Simulation summary

r²SCAN gives TiCr2B4 (Immm, orthorhombic) a fractional change in magnetic moment per fractional change in volume of 6.90 and a bulk modulus B of 196 GPa.
r²SCAN gives yttrium fluoroselenide (Cmcm, orthorhombic) a nearest-neighbour bond length d(Y–F) of 2.28 Å and a nearest-neighbour bond length d(Y–Se) of 2.81 Å.
r²SCAN gives Fe5Rh (Cmmm, orthorhombic) a Rh magnetic moment of 0.92 μ_B.
r²SCAN gives Na5Sr3 (P4/mmm, tetragonal) an avg. Im ε_inter for λ from 800 to 2500 nm of 17.
r²SCAN predicts that Y3MgAg3In2 (Amm2, orthorhombic) has a ⟨V_Bader⟩(Y) of 17.5 Å3, a ⟨V_Bader⟩(Mg) of 8.4 Å3, a ⟨V_Bader⟩(Ag) of 31.2 Å3 and a ⟨V_Bader⟩(In) of 27.5 Å3.
r²SCAN+rVV10 gives CsC4O3SF9 (P2_1, monoclinic) a ⟨q_Bader⟩(Cs) of 0.93 e, a ⟨q_Bader⟩(C) of 1.43 e, a ⟨q_Bader⟩(O) of -1.41 e, a ⟨q_Bader⟩(S) of 3.48 e and a ⟨q_Bader⟩(F) of -0.66 e.
r²SCAN shifted to the HSE06 gap with spin–orbit coupling predicts that LaBiV2O8 (I-4m2, tetragonal) has a RI at 589 nm (polarization ⊥ c) of 2.15 and a refractive index along the c axis at 589 nm of 2.39.
r²SCAN shifted to the HSE06 gap with spin–orbit coupling gives AcAs (Fm-3m, cubic) an α_dir(589 nm) of 22 per μm and an ideal solar cell efficiency η (thickness L = 0.5 μm, direct absorption) of 4.1 %.
r²SCAN gives HfZrCo2 (P4/mmm, tetragonal) a reflectivity (450 nm) of 50 %, a reflectivity (550 nm) of 44 %, a reflectivity (633 nm) of 44 % and a reflectivity (650 nm) of 44 %.
HSE predicts that CaMoF5 (C2/c, monoclinic) has a size of the largest magnetic moment inside any molybdenum atomic sphere of 1.71 μ_B.
r²SCAN gives Zr3ZnAl (Cmcm, orthorhombic) a ⟨q_Bader⟩(Zn) of -0.97 e and a ⟨q_Bader⟩(Al) of -1.16 e.
r²SCAN predicts that Sc2Ir3Al (Cmmm, orthorhombic) has an elastic tensor component C44 of 110 GPa, an elastic tensor component C55 of 107 GPa and an elastic tensor component C66 of 99.3 GPa.
r²SCAN+rVV10 predicts that Cs3Bi2NpSe6 (C2/m, monoclinic) has a largest sphere-integrated spin magnetisation of 3.75 μ_B.
r²SCAN predicts that Ca2Mg (I4/mmm) has an imaginary part of the dielectric constant due to interband transitions at 0.5 eV of 38, an imaginary part of the dielectric constant due to interband transitions at 0.75 eV of 25, an imaginary part of the dielectric constant due to interband transitions at 1 eV of 21, an imaginary part of the dielectric constant due to interband transitions at 1.25 eV of 12, an imaginary part of the dielectric constant due to interband transitions at 1.5 eV of 7.1 and an imaginary part of the dielectric constant due to interband transitions at 2 eV of 4.0.
r²SCAN+rVV10 predicts that C4H10CuN12 (P21/c) has a band gap pressure coefficient of 8.4 meV/GPa, a theoretical derivative of the band gap with respect to ln V of -0.20 eV, a theoretical V(∂Eg^dir/∂V) of -0.41 eV and a bulk modulus B of 24.2 GPa.
r²SCAN predicts that skutterudite Sn3Ir2Se3 (R-3, rhombohedral) has a ⟨q_Bader⟩(Sn) of 0.92 e, a ⟨q_Bader⟩(Ir) of -0.54 e and a ⟨q_Bader⟩(Se) of -0.56 e.
r²SCAN+rVV10 predicts that CaLa4Te5 (I4/m, tetragonal) has an imaginary part of the dielectric constant due to interband transitions at 3 eV of 2.0 and an imaginary part of the dielectric constant due to interband transitions at 5 eV of 9.7.
r²SCAN gives VOF3 (P41) an energy above the hull (EAH) of 11 meV atom⁻¹, a cohesive energy Ec of 4.89 eV atom⁻¹ and a density ρ of 3.34 g/cm3. In the lab, VOF3 (phase not stated) shows a density of 2.459 g/cm³ (293 K, pycnometry).
r²SCAN predicts that IrPtZn2 (P4/mmm, tetragonal) (remark: metallic, and in good metals electrons carry most of the heat) has a Pugh ratio (K/G) of 2.70, a longitudinal sound velocity vL of 4.54 km/s, a speed of sound (transverse waves) of 2.26 km/s, a mean sound speed of 2.54 km/s, a Debye temperature of 315 K and an amorphous limit of the lattice thermal conductivity of 0.88 W/m-K.
r²SCAN gives Sr3Ir2In3 (C2/m, monoclinic) a bare intraband plasma frequency ħω_p of 3.29 eV, a minimum unscreened plasma energy over polarizations of 2.01 eV, a lowest bulk plasmon energy of 11.13 eV, a LSPR quality factor −ε′/ε″ (λ = 633 nm) of 0.33, an αs (opaque sample) of 43 % and a T_vis of a 10 nm film of 40 %.
r²SCAN gives Bi2MgHfO6 (P2_1/c, monoclinic) a ⟨q_Bader⟩(Bi) of 1.92 e, a ⟨q_Bader⟩(Mg) of 1.77 e, a ⟨q_Bader⟩(Hf) of 2.67 e and a ⟨q_Bader⟩(O) of -1.38 e.
r²SCAN gives Ba4Re2O9(BO3) (Cm, monoclinic) a b-axis electron effective mass of 1.4 m0, an electron m* at 2° relative to the a axis of 3.0 m0 and an electron effective mass me* at 2° from the (001) normal of 36 m0.
r²SCAN predicts that V4AuC2S (P-6m2, hexagonal) has a vanadium 3d occupation number per atom of 3.9, a normalized first moment of the occupied V 3d projected density of states about EF of -2.95 eV, a gold 5d occupation number per atom of 9.6, a normalized first moment of the occupied Au 5d projected density of states about EF of -4.71 eV, a carbon 2p occupation number per atom of 3.3 and a normalized first moment of the occupied C 2p projected density of states about EF of -4.69 eV.
r²SCAN gives Mn2TaAl (P4/mmm, tetragonal) a real dielectric function ε1(633 nm) of 3.3 and an absorptive part ε2 of the complex permittivity for 633 nm light of 19.